{"compound": "tetragonal SnO", "system": "In–N complex (In_Sn–N_O), charge state -1, Cs symmetry", "method": "HSE06 at r²SCAN's lattice", "average N–Sn bond length over 3 bonds to the defect N [Å]": 2.149}